DFT results

Calculations on the reaction Ru(CH2CHCHCH2)(PhEt)* → Ru(CH2CHCHCH2)* + PhEt* on Ru(10-15) (PhEt: ethylbenzene) with rev-vdW-DF2 (remark: this method puts whole depositions too far uphill) yield an energy of reaction with all species adsorbed separately of -1.60 eV.